Simulation summary

With DFT (r2SCAN), we obtain for cubic VFeRhGa in F-43m, cubic a magnetic moment of 0.00 μ_B/atom.
With DFT (r2SCAN), we obtain for KTlSc2S4 in P-6m2 a K 3p orbital occupancy per atom of 6.0, an occupied K 3p band center relative to the valence band maximum of -13.70 eV, a Tl 6s orbital occupancy per atom of 1.8, an occupied Tl 6s band center relative to the valence band maximum of -4.41 eV, a Tl 6p orbital occupancy per atom of 0.9 and a Sc 3d orbital occupancy per atom of 1.6.
Calculations on hexagonal MgTi4GaC2 in P-6m2, hexagonal with DFT (r2SCAN) yield a V/N of 14.5 A^3/atom.
Calculations on tetragonal Ca2Pt3ZnGa4 in P-4m2, tetragonal with DFT (r2SCAN) yield an imaginary dielectric function ε2 (interband only) at 0.5 eV of 88, an imaginary dielectric function ε2 (interband only) at 0.75 eV of 52, an imaginary dielectric function ε2 (interband only) at 1 eV of 42, an imaginary dielectric function ε2 (interband only) at 1.25 eV of 32, an imaginary dielectric function ε2 (interband only) at 1.5 eV of 21 and an imaginary dielectric function ε2 (interband only) at 2 eV of 12.